Computed values

Formula, System, Functional, Remark, Result
cyclo[C(CH3)CH2CH2CH2CH2CH2]_ads → cyclo[C(CH3)CH2CH2CH2CH2CH]_ads + H_ads at the molybdenum (110) surface, -, RPBE//rev-vdW-DF2, -, "forward barrier Ea,fwd, referenced to the adsorbed reactant 0.32 eV"
the aqueous oxidation of the Si-Si bond of SiH(OSiH3)2-SiH3 (a cluster model of silicon's native oxide) by HO2⁻, "3 further explicit waters, etchant at 1 mol/L, multistep oxidation", r²SCAN-D4/SMD//B3LYP-D4, this method missed its lab check; the change with temperature is unreliable, log10 of the reaction rate per bond in 1/s from the Eyring equation at 80 °C with 1 M etchant 7.4
amorphous InGaZnO4 (cooled at 270 K/ps), "O atom (bonded to 2 In and 1 Ga; 2.49 Å from the defect) at interstitial H (charge -1; as a hydroxyl; nearest metals Zn at 2.1 Å, Ga at 2.3 Å, Ga at 2.5 Å, In at 2.9 Å and In at 3.2 Å)", HSE06 on r²SCAN geometries, "such values missed their lab check; a learned potential made the glass; metals trap two of the electrons, and in HSE06 such forms are almost never as stable as charge +1; includes a lasting rearrangement of the glass", ¹⁷O QCC (C_Q) 5.26 MHz
gas-phase release of a singly charged fluorine cation from WF5(NCO)⁺ to form WF4(NCO), -, ωB97M-V//ωB97X-D3(BJ), not checked against measurements, 0 K dissociation energy 10.86 eV
C14 Laves phase Mg2Cu3Si, -, RPBE + Boltzmann transport, the same calculation in r2SCAN missed its lab check, "phonon-limited electrical resistivity along a at 295 K 12.1 uOhm cm; electrical resistivity due to phonon scattering at 295 K, current along c 5.25 uOhm cm; directionally averaged electron-phonon resistivity at 295 K 8.43 uOhm cm"
TiO2 in the α-PbO2 structure with 2 Ti replaced by Hf in a cell of 8 formula units, "one quasi-random cell, stress-free, space group Pc", HSE06 on r²SCAN+rVV10 geometries, not checked against measurements; the α-PbO2-type cell's phonons weren't tested, calculated VBM–CBM gap 4.49 eV
amorphous In-Ga-Zn oxide (In:Ga:Zn = 2:3:1), "O atom (bonded to 1 In and 2 Ga; 3.67 Å from the defect) at an O vacancy (charge 0; the missing O was bonded to 1 In, 1 Ga and 1 Zn; nearest metals Ga at 1.4 Å, Zn at 2.0 Å, In at 2.0 Å, In at 3.3 Å and Zn at 3.4 Å)", LAK on r²SCAN geometries, "such values missed their lab check; a learned potential made the glass; the sign means little, as η is near 1", ¹⁷O QCC (C_Q) -4.44 MHz
"Ir(111), with a quarter layer of O in fcc hollows (2×2)", "surface O atom (bonded to Ir, and to Si of the adsorbate; 0.8 Å above the adsorbate-free surface's top heavy atom) beside reacted SiH2 (split into SiH (on Ir and O) and H (on Ir)), coverage 0.98 per nm²", r²SCAN on r²SCAN+rVV10 geometries, other products may be lower, "ground-state Bader charge of O -1.26 e; Bader charge on O in the core-hole state, including the charge of the hole -0.83 e"
bare Cu(111), "tricarbonyl(trimethylenemethane)ruthenium adsorbed on a full inhibitor layer of acetylacetone (enol) (bound by Hacac → C5H7O2* + ½ H2; 2.7 per nm²), less one molecule per cell,, 1.48 nm² cell", optB88-vdW//r²SCAN+rVV10, "not checked against measurements; the inhibitors move aside, over an unknown barrier", "energy of molecular adsorption, with negative values meaning bound -0.58 eV"
clean tungsten (110) surface, "reaction Ta(NMe2)5 → Ta(NMe2)4* + NMe2* (Ta(NMe2)5 = pentakis(dimethylamido)tantalum) at a full inhibitor layer of aniline (bound by aniline → C6H6N* + ½ H2; 2.0 per nm²), A = 1.48 nm² per cell", rev-vdW-DF2//r²SCAN+rVV10, "not checked against measurements; a product has no bond to the surface, and might desorb", "reaction energy with the products still adsorbed, referenced to the separated reactants -0.55 eV"
"hydroxylated monoclinic HfO2(-111), with 2.3 terminal OH and 2.3 bridging OH per nm²", "band of the bend of OH bonded to Hf (one mode per cell) at the reacting site before the step O-H* + HfCl4 → O-HfCl3* + HCl, 1.3 nm² cell", PBEsol, such values missed their lab check in r2SCAN+rVV10, harmonic vibrational frequency 686 cm-1
an extra H atom in amorphous MoN, "mean over cells, without zero-point energy", RPBE on rescaled r²SCAN geometries, not checked against measurements; a learned potential made the glass, dissolution energy per atom from gaseous H2 at the most stable site -0.14 eV
organosilicate glass (SiCOH) with CH2 as a quarter of its bridges (modelled as Si32C16O48H32), "reaction Si-C + HCl → Si-Cl + H-C of one molecule with one Si-C bond, at one 1.84 Å bond picked as typical, with the attacked Si bonded to 3 O and 1 C, and the leaving C to 2 H and 2 Si at angles of 105°, 106° and 132° to the bond", PBE0-D3(BJ) on r²SCAN+rVV10 geometries, the glass is a bond-switching model, calculated band gap Eg at Γ of the pristine host (no molecule present) 7.17 eV; calculated Γ-point band gap of the supercell in the pre-reaction complex 7.19 eV; calculated Γ-point band gap of the cell at the transition state 6.15 eV; calculated supercell band gap at Γ in the product state 7.03 eV
NH2-covered α-cristobalite SiO2(101) (coverage 4.9 nm⁻²), "reaction N-H* + ZrCl4 → N-ZrCl3* + HCl (first ligand exchange), in-plane supercell area of 1.63 nm²", r²SCAN+rVV10, "not checked against measurements; the surface is metastable, as it has a lower form", "reactant Ead (negative for exothermic adsorption) -1.71 eV; energy of reaction ΔEr (reactants and products both separated) -0.30 eV; energy of the adsorbed products relative to the separated reactants, prior to desorption -0.63 eV; gaseous product desorption energy 0.32 eV"
2×1-reconstructed Si(100) with both atoms of each dimer terminated by one Cl apiece, "reaction B2H6 → B2H5* + H* (opening one of the surface's Si-Si bonds), at a gas pressure of 10 Pa, in a 1.18 nm² simulation cell", transition-state theory on ωB97M-V//r²SCAN+rVV10, "r2SCAN+rVV10 missed its lab check on sticking probabilities; the product can fall back, so it assumes a further step that takes 1 s; with estimated vibrations", "log10(net TOF / s⁻¹) at 150 °C, without competing reactions -28.3; log10(net TOF / s⁻¹) at 250 °C, without competing reactions -22.6; log10(net TOF / s⁻¹) at 350 °C, without competing reactions -18.8; log10(net TOF / s⁻¹) at 450 °C, without competing reactions -16.9"
"bare Mo(110) vs. amorphous Si3N4 (4.3 nm⁻² NH2, 4.3 nm⁻² NH)", "initial uptake of MoCl5 after the inhibitor 3-hexyne (100 Pa; a layer with a one-molecule gap in each cell wherever it stays), 10 Pa precursor partial pressure", transition-state theory on rev-vdW-DF2//r²SCAN+rVV10 (no better than guessing on published processes), "this method missed its lab check on sticking probabilities; first steps on ideal surfaces, not a film's selectivity; one patch of a glass that a learned potential made; the slab has a lower form; this approach missed its lab check on selectivity; uptake on Mo(110) may be too high; uptake on Si3N4 may be too high", log10 uptake rate on Mo(110) minus log10 uptake rate on Si3N4 at 250 °C 0.0; log10 uptake rate on Mo(110) minus log10 uptake rate on Si3N4 at 400 °C 0.5